Within HSE06 ΔSCF on r2SCAN+rVV10 geometries, a surface Al atom (bonded to 5 O; 1.4 Å below the adsorbate-free surface's top heavy atom) beside intact adsorbed AlMe on hydroxylated α-Al₂O₃(0001) termination with 15.3 μ-OH/nm² (coverage 0.73 per nm²) (remark: its lab check passed, but had no case like this; its calibration, in a metal, may not carry over; at best metastable, as a reacted form is lower; a bond of the surface opens) is found to have an Al 2p3/2 BE (vs. E_vac of the adsorbate-free surface, one-point calibration to experiment) of 77.87 eV.